First-principles data

[BLYP] Sc2Ir3Rh3B4 (space group P2/m), Pt substituting for Rh (site 1 of 3), 1 in 6 (remark: doubtful: it includes the strain energy of another functional's geometry): substitution energy E_sub = 0.15 eV
[r²SCAN+SOC] Y2Pd3AgAl4 (space group C222), In-on-Pd substitution (In_Pd) (4-fold site), site fraction 1/9 (remark: doubtful: it includes the strain energy of another functional's geometry): substitution energy E_sub = 0.81 eV
[TM] SrRh6As4 (space group P-6m2), Bi-on-As substitution (Bi_As) (9-fold site), site fraction 1/12 (remark: doubtful: it includes the strain energy of another functional's geometry): substitution energy E_sub = 2.06 eV
[DFT (r2SCAN)] Zr2VCN2 (space group P3m1), Mn-on-vanadium substitution (Mn_V), site fraction 1/4 (remark: doubtful: it includes the strain energy of another functional's geometry): substitution energy E_sub = 1.10 eV
[r²SCAN+rVV10] Mn2Co5Ni (space group I4/mmm), Li-on-Mn substitution (Li_Mn), site fraction 1/8: substitution energy E_sub = 1.03 eV
[r²SCAN+D3(BJ)-ATM] rutile-type RuO2, Ge-on-Ru substitution (Ge_Ru), site fraction 1/8: substitution energy E_sub = -1.38 eV
[optB86b-vdW] 6R-TaS2 (space group R3m), Na substituting for Ta (site 2 of 2), 1 in 8 (remark: doubtful: it includes the strain energy of another functional's geometry): substitution energy E_sub = 3.69 eV
[HSE06+D3(BJ)] In3GaSe4 (space group Pmm2), Sn-on-Ga substitution (Sn_Ga), site fraction 1/4 (remark: doubtful: it includes the strain energy of another functional's geometry): substitution energy E_sub = 1.46 eV
[BEEF-vdW] Mg2HfIn (space group P4/mmm), Nb-on-Hf substitution (Nb_Hf), site fraction 1/8: substitution energy E_sub = 0.45 eV
[r²SCAN+rVV10] Sr4HgPb2 (space group R-3m), In substituting for Pb, 1 in 8 (remark: doubtful): substitution energy E_sub = 1.05 eV
[OFR2] WMo3Se6Te2 (space group Pmm2), Sb-on-Te substitution (Sb_Te), site fraction 1/4 (remark: doubtful: it includes the strain energy of another functional's geometry): substitution energy E_sub = 1.30 eV
[rVV10] GeBiTe3 (space group P-31m), Sn-on-Bi substitution (Sn_Bi), site fraction 1/6: substitution energy E_sub = 0.01 eV
[BLYP] A15 Ti3Ir, Sb-on-Ti substitution (Sb_Ti), site fraction 1/24 (remark: doubtful: it includes the strain energy of another functional's geometry): substitution energy E_sub = 0.57 eV
[vdW-DF3-opt1] Ba5SrMg4 (space group P4/mmm), Sn substituting for Mg (site 1 of 2), 1 in 16 (remark: doubtful: it includes the strain energy of another functional's geometry): substitution energy E_sub = -1.24 eV
[BEEF-vdW] ZrMn6GaGe5 (space group P-6m2), Si-on-Ge substitution (Si_Ge) (site 4 of 4), site fraction 1/15 (remark: doubtful: it includes the strain energy of another functional's geometry): substitution energy E_sub = -0.16 eV
[DFT-LDA] Hg2Zn3Se4Te (space group Cm), Cd-on-Hg substitution (Cd_Hg) (site 2 of 2), site fraction 1/6 (remark: doubtful: it includes the strain energy of another functional's geometry): substitution energy E_sub = -0.69 eV
[SOGGA] CeCoGe3 (space group I4mm), Zr-on-Ce substitution (Zr_Ce), site fraction 1/5 (remark: doubtful: it includes the strain energy of another functional's geometry): substitution energy E_sub = 1.51 eV
[BEEF-vdW] ScPdAg (space group I4mm), Pt-on-Pd substitution (Pt_Pd), site fraction 1/9 (remark: doubtful: it includes the strain energy of another functional's geometry): substitution energy E_sub = -0.50 eV
[hybrid DFT (HSE06)] stannite Cu2HgSiTe4 (space group I-42m), Ru-on-Si substitution (Ru_Si), site fraction 1/5: substitution energy E_sub = 1.11 eV
[r²SCAN+rVV10] Te4O9 (space group R-3), Al-on-Te substitution (Al_Te) (6-fold site), site fraction 1/8: substitution energy E_sub = -1.47 eV
[DFT-LDA] Ta2CrFe (space group Fm-3m), Cu substituting for Fe, 1 in 8 (remark: doubtful: it includes the strain energy of another functional's geometry): substitution energy E_sub = 1.22 eV
[hybrid DFT (HSE06)] orthorhombic CaZrO3 (space group Pnma), C-on-O substitution (C_O) (3-fold site), site fraction 1/24: substitution energy E_sub = 9.18 eV
[DFT (r2SCAN)] Mg3Ag4Al (space group R-3m), Zn substituting for Al, 1 in 4: substitution energy E_sub = 0.17 eV
[DFT (r2SCAN)] Ti2MnF9 (space group P-3m1), Cl-on-F substitution (Cl_F) (next to 1 Mn and 1 Ti), site fraction 1/27: substitution energy E_sub = 2.56 eV
[hybrid DFT (HSE06)] Ti3ZnN (space group Cmcm), P-on-N substitution (P_N), site fraction 1/6: substitution energy E_sub = 2.40 eV
[PBEsol+D3(BJ)] SnGe (space group Cm), As-on-Ge substitution (As_Ge) (next to 2 Ge and 2 Sn), site fraction 1/18 (remark: doubtful: it includes the strain energy of another functional's geometry): substitution energy E_sub = 0.30 eV
[SevenNet-0 (machine-learned potential)] sudovikovite (PtSe2), Lu-on-Pt substitution (Lu_Pt), site fraction 1/9 (remark: doubtful: it includes the strain energy of another functional's geometry): substitution energy E_sub = -2.58 eV
[OFR2] NbWSe3Te (space group P3m1), As-on-Te substitution (As_Te) (site 2 of 2), site fraction 1/6 (remark: doubtful: it includes the strain energy of another functional's geometry): substitution energy E_sub = 0.70 eV
[DFT (PBEsol)] ScSi2 (space group C2/c), Hf substituting for Sc, 1 in 16: substitution energy E_sub = -0.32 eV
[DFT (PBEsol)] InAlS2 (space group C2/m), Cl-on-S substitution (Cl_S) (2-fold site), site fraction 1/16: substitution energy E_sub = -0.39 eV
[BEEF-vdW] BaZn5 (space group Cmcm), Ca substituting for Ba, 1 in 4: substitution energy E_sub = 0.28 eV
[DFT (PBEsol)] BaGaSnH (space group P3m1), As-on-Sn substitution (As_Sn), site fraction 1/9 (remark: doubtful): substitution energy E_sub = -0.22 eV